Calculated properties

crystal, space group, case, method, remark, result
baddeleyite-type HfO2, -, "Ba–Ti defect pair (Ba_Hf–Ti_Hf), charge -1, spin 1/2, about C1 symmetry, nucleus: Hf with 7 O at 2.01 to 2.32 Å, 2.11 Å from the atom with the most spin", HSE06, this charge is never the stable one, spin density integrated over the atom's Voronoi cell -0.003 electrons; Nd↑ − Nd↓ in the atom's PAW sphere -0.003 electrons
diamond cubic Si, Fd-3m, "Bi on Si's site next to interstitial Si, charge 0, spin 1/2, about Cs symmetry, nucleus: Si with 4 Si at 2.33 to 2.37 Å, 5.27 Å from the atom with the most spin, mean of 2 alike", HSE06, -, spin density integrated over the atom's Voronoi cell 0.015 electrons; s contribution to the site's PAW-sphere spin magnetisation 0.003 electrons; Np↑ − Np↓ in the atom's PAW sphere 0.005 electrons
4H-SiC, P63mc, "vanadium (V, which isn't a vacancy) on Si's site next to interstitial H, 4H polytype, charge -2, spin 1, on the quasi-cubic site of Si, about Cs symmetry, nucleus: Si with 4 C at 1.82 to 1.91 Å, 3.08 Å from the atom with the most spin, mean of 2 alike", r²SCAN on HSE06 geometries, -, spin density integrated over the atom's Voronoi cell 0.006 electrons